DFT results

According to GW (G₀W₀@HSE06), MgLa2SnO6 (R-3) has a theoretical bandgap of 6.77 eV.
At the r²SCAN level, Rb2AgCrI6 (P-3m1) (spins alternating (0001) planes) shows a theoretical bandgap of 0.89 eV.